Calculated properties

monoclinic HfO2 [P21/c], Al on Hf's site next to Ta on Hf's site, charge -1, spin 1/2, about C1 symmetry, nucleus: Ta with 7 O at 2.02 to 2.23 Å, part of the defect and with the most spin by DD-PBE0 on HSE06 geometries (remark: transition-metal guests' couplings missed their lab check; much of the isotropic part may be the PAW potential's error; the PAW potential made test molecules' isotropic parts too large; the orbital term is left out, and may be large; the isotropic part lacks core polarization) -> Fermi contact term of the ¹⁸¹Ta hyperfine coupling -515 MHz